r2SCAN+rVV10 gives Cs₂SnTe₃ (space group Pbca) a magnetic moment of 0.00 μB per atom. r2SCAN meta-GGA predicts that PdIBr (space group R-3) has a volume of 35.1 Å³ per atom.